Simulation summary

S substituting for Ni at the coincidence interface of Pnma NiSi(010) with Ta-terminated WC-type TaN(0001), one solute atom per 1.42 nm², matched at 5:19 surface cells, rotated by 7.4°, TaN strained by 3.5% and -3%
functional: r²SCAN
remark: not checked against measurements; an idealized interface, with no sites tried inside the TaN; the host has moments that may be an artifact; the conductor would break within itself first
surface segregation energy from a substitutional site in bulk NiSi to the TaN fracture surface (negative if favorable): -6.51 eV